As6 Ca3 Mg1 Pa2 [C2/m] by r2SCAN+rVV10 → enthalpy of formation -1.3 eV/atom
F4 Ir1 [Fdd2] by r²SCAN → bulk modulus 42 GPa